| compound | space group | system | method | remark | surface energy [J/m²] |
|---|---|---|---|---|---|
| RuCuAl4(100) slab | P4/nmm, no. 129 | 4.1-Å-thick slab | r2SCAN+SOC | doubtful: it includes the strain energy of another functional's geometry | 1.45 |
| Fe2CoNi2(110) slab | I4mm, no. 107 | 3.5-Å-thick slab | DFT (PBEsol) | - | 2.70 |
| NiAs-type VP(10-10) slab | - | 5.3-Å-thick slab | DFT (PBE) | doubtful: it includes the strain energy of another functional's geometry | 1.57 |
| CoFe(11-20) slab | P-6m2, no. 187 | 6.1-Å-thick slab | DFT (PBEsol) | - | 2.68 |
| Y2GaAlN4(010) slab | Cm, no. 8 | 3.5-Å-thick slab | DFT (PBEsol) | - | 0.96 |
| In2AlP2Sb | Imm2 | (010) surface, 8.5 Å film | PW91 | doubtful: it includes the strain energy of another functional's geometry | 0.55 |
| CsTlClI(110) slab | P4mm, no. 99 | 13.7-Å-thick slab | DFT (PBEsol) | - | 0.08 |
| CaF2-type CoSi2(111) slab | - | 15.3-Å-thick slab | DFT (PBEsol) | - | 1.72 |